Computed values

At the PET-MAD-S 1.6 (machine-learned potential) level, the Br_{Te} defect (site 1 of 7) in Mo3TiSTe7 (space group Pm) (substituted fraction x = 1/14) (remark: doubtful: it includes the strain energy of another functional's geometry) shows a substitution energy of 0.22 eV.
At the DFT (PBEsol) level, the W_{Ta} defect in γ′-Co3Ta (12.5% W doping) shows a density of states within about 0.4 eV of the Fermi level of 1.027 states/eV per atom.